Computed values

HSE06+D3(BJ) predicts that CO2 (space group Pnma) has a calculated E_g^dir of 8.520 eV and a hole effective mass (harmonic mean over directions) of 3.471 m_e. DD-PBE0 gives Ba9Te2SeC9 (space group P-62m) a calculated E_g^dir of 1.814 eV. r2SCAN0 predicts that Hg3S2Se (space group R3m) has a calculated E_g^dir of 0.841 eV. r2SCAN+D3(BJ) gives PbH4 (space group I-43m) a calculated E_g^dir of 5.031 eV. As measured, unstrained ZnSe (wurtzite, P63mc) has a band gap of 2.8 eV (0 K, direct). r2SCANh predicts that wurtzite ZnSe (space group P6_3mc) (ε_[11-20] = +3%, uniaxial) has a calculated E_g^dir of 2.336 eV. mBJ predicts that BeCd2SeTe2 (space group Imm2) (on the lattice of BeZn2SeTe2) has a calculated E_g^dir of 2.060 eV. HSE06+D3 predicts that CAl4Cl6O (space group R3m) has a calculated E_g^dir of 3.427 eV. rev-vdW-DF2 predicts that zircon-type HfSiO4 ((001) biaxial strain, ε = +1%) has a calculated E_g^dir of 5.660 eV.